| formula | symmetry | theory | volume [Å³/atom] |
|---|---|---|---|
| CdP₈Te | Pc, no. 7 | r2SCAN+rVV10 | 23.3 |